| crystal | space group | system | functional | vacuum work function [eV] |
|---|---|---|---|---|
| RhMo(110) surface | P4/mmm | 11.5 Å slab | HSE | 4.4 |